Calculations on SrAuIn2Ge (space group I4mm) (+1% uniaxial strain along [110], other dimensions held) with DFT-r2SCAN (remark: without LO-TO splitting) yield a highest optical phonon frequency at Γ of 196 cm^-1. Calculations on Zn6S2Te3Se (space group Cm) with PET-MAD-S 1.6 (machine-learned potential) (remark: without LO-TO splitting) yield a highest optical phonon frequency at Γ of 300 cm^-1.